Within MS-PBEl, a neutral Ni vacancy in TiFeNiAl (F-43m) (32-atom cell, from the pure elements) (remark: doubtful: it includes the strain energy of another functional's geometry) is found to have a defect formation energy of 2.03 eV.